First-principles data

Compound; Case; Functional; Remark; Result
otherwise H-passivated (110) surface of Si; band of the Ge-H stretch of GeH bonded to Ge and two Si (one mode per cell) at the reacting site after the step SiH2Cl2(g) → SiHCl2* + H* (at two bonded surface atoms (bare Ge and bare Ge)), 1.3 nm² surface cell; rev-vdW-DF2; the product may have lower forms; average length of the bonds undergoing the stretching vibration 1.553 Å
alpha-cristobalite SiO₂ (101) surface carrying 4.9 × 10¹⁴ single silanols/cm²; "band of the O-H stretch of hydrogen-bonded OH bonded to Si (the 3rd highest in wavenumber of 3 such; one mode per cell) at the reacting site after the step O-H* + Si(nPr)(OMe)3 → O-Si(nPr)(OMe)2* + MeOH, 1.6 nm² surface cell"; r²SCAN+rVV10; the product may have lower forms; "average length of the bonds undergoing the stretching vibration 0.984 Å; Cartesian interatomic force constant along the bond 38.8 eV/Å²; hydrogen-to-oxygen distance in the hydrogen bond 1.70 Å"